gamma-TeO2 [P212121], +2% uniaxial strain along [001], other dimensions held by HSE06 hybrid DFT (remark: doubtful: a control may not isolate what it is meant to, or may not be quite as described) → computed bandgap 4.3 eV [experimental value: unstrained TeO2 (amorphous): optical gap 3.44 eV]
triclinic C22H12S4 [P-1, #2] by DFT-LDA (remark: doubtful) → harmonic average of the effective mass of holes over crystal directions 4.244 mₑ
tetragonal Fe-Pt-Ni compound Fe4Pt4Ni [I4/mmm, #139], pressurized to 4 GPa by r2SCAN meta-GGA → electronic DOS in a window of about ±0.2 eV centered on the Fermi energy 0.844 states/eV per atom, spin polarization near the Fermi level -64.46 %, maximum spin magnetic moment on a single atom 3.100 μ_B
tetragonal Tl-In-Bi compound Tl2InBi3 [P4/mmm, #123] by optB88-vdW → electronic DOS in a window of about ±0.2 eV centered on the Fermi energy 0.512 states/eV per atom